DFT results

formula, case, functional, remark, result
amorphous SiO2 with a surface OH density of 4.1 nm⁻², "O atom (in a molecule with no bond to the surface; bonded to S; accepting an H bond from O; one of 2 alike) of intact adsorbed MeSO3H, adsorbate coverage of 0.69 per nm²", r2SCAN ΔSCF on r2SCAN+rVV10 geometries, "not checked against measurements; one small patch, and a learned potential made the glass; the surface is metastable, as it has a lower form", initial-state part of the O 1s shift (relative to O bonded to S in gaseous MeSO3H) 0.32 eV
a-HfO2 (6.7 F/nm²), "O atom (bonded to Mo, and to Hf of the surface; one of 2 alike) of intact adsorbed MoO2Cl2, adsorbate coverage of 0.84 per nm²", r2SCAN ΔSCF on r2SCAN+rVV10 geometries, "not checked against measurements; one small patch, and a learned potential made the glass; the surface is metastable, as it has a lower form; at best metastable, as a reacted form is lower", "O 1s CLS in the initial-state approximation, relative to O bonded to Mo in isolated MoO2Cl2 molecules 1.22 eV"
(10-10) surface of GaN with one NH2 group bound to each outermost gallium atom and one hydrogen atom to each outermost nitrogen atom, "O atom (in O2; bonded to O) of reacted O3 (split into H2NO (with NH2 from the slab, with no bond to the surface) and O2 (on Ga)), adsorbate coverage of 1.01 per nm²", r2SCAN ΔSCF on r2SCAN+rVV10 geometries, not checked against measurements; other products may be lower, initial-state part of the O 1s shift (relative to O bonded to 2 O in gaseous O3) -7.21 eV
wurtzite (B4) ZnO with a bare (10-10) surface, "surface O atom (bonded to 2 Zn, and to W of the adsorbate; 0.3 Å above the adsorbate-free surface's top heavy atom) beside the adsorbed product of the step WF6 → WF5* + F*, adsorbate coverage of 0.75 per nm²", r2SCAN ΔSCF on r2SCAN+rVV10 geometries, "its lab check passed, but had no case like this; the product may have lower forms", O 1s initial-state shift vs. the substrate line 1.43 eV
HfO2/SiO2 on strained Si0.75Ge0.25(001) lattice-matched in plane to Si, O atom (bonded to 2 Si at 1.64 Å with an angle of 138°; 2.5 Å from the defect's centre; 0.1 Å into the Si0.75Ge0.25 from the Si0.75Ge0.25/SiO2 interface at the channel's lower face) at interstitial H (charge 0; spin moment 1 μB; 1.4 Å into the amorphous SiO2 from the Si0.75Ge0.25/SiO2 interface at the channel's lower face) in a stack, PBEsol ΔSCF on HSE06 geometries, atoms' shifts narrowly missed their lab check; one small model of the interface; the alloy is an ordered stand-in; includes this model's interface dipole, initial-state ΔE_B of O 1s relative to the mean line in amorphous SiO2 on the channel's upper surface without the defect -0.10 eV; relaxation (final-state) component of the O 1s BE shift with respect to the mean line in the undefected amorphous SiO2 on the channel's upper face -1.06 eV
hexagonal La2O3(0001) hydroxylated to 10.0 OH groups/nm², "O atom (in HO2; bonded to O, and to 3 La of the surface) of the adsorbed product of the step OH* + H2O2 → OOH* + H2O, adsorbate coverage of 0.83 per nm²", r2SCAN ΔSCF on r2SCAN+rVV10 geometries, "its lab check passed, but had no case like this; one of several forms of this termination; the surface is metastable, as it has a lower form; the substrate's O line converged slowly; the product may have lower forms", O 1s initial-state shift vs. the substrate line 2.15 eV
hafnon (HfSiO4), "Ti incorporated on the Hf sublattice next to the Hf vacancy, charge -2, atom: O with 1 O at 1.49 Å and 1 Si at 1.70 Å, 1.8 Å from the defect", r2SCAN ΔSCF, such values missed their lab check, "initial-state component of the oxygen 1s XPS chemical shift, referenced to the defect-free host 1.47 eV"
adsorbate-free Al(111), "O atom (bonded to Ru) of intact adsorbed RuO4, adsorbate coverage of 0.91 per nm²", r2SCAN ΔSCF on r2SCAN+rVV10 geometries, "not checked against measurements; at best metastable, as a reacted form is lower", "O 1s BE shift, initial-state part (adsorbate-free surface WF added, reference: O bonded to Ru in gas-phase RuO4) -2.30 eV"
rhombohedral perovskite LaAlO3, "Mg incorporated on the Al sublattice next to Sr incorporated on the La sublattice, charge 0, atom: O with 1 O at 1.54 Å, 1 Al at 1.89 Å, 1 Mg at 2.19 Å, 3 La at 2.57 to 3.06 Å and 1 Sr at 2.85 Å, 2.2 Å from the defect", r2SCAN ΔSCF, such values missed their lab check, "initial-state component of the oxygen 1s XPS chemical shift, referenced to the defect-free host 3.20 eV"
amorphous ZrO2 on amorphous Al2O3, O atom (bonded to 3 Zr at 1.99 to 2.24 Å; 2.4 Å from the defect's centre; 0.7 Å into the amorphous ZrO2 from the interface) at an O vacancy (charge -1; spin moment 1 μB; 1.9 Å into the amorphous ZrO2 from the interface) in a stack, PBEsol ΔSCF on HSE06 geometries, atoms' shifts narrowly missed their lab check; one small model of the interface, "O 1s ΔBE (initial-state part, ref. mean BE inside a-ZrO2 without the defect) 0.07 eV; core-hole screening part of the oxygen 1s XPS peak shift from the mean position inside the defect-free amorphous ZrO2 layer -0.18 eV"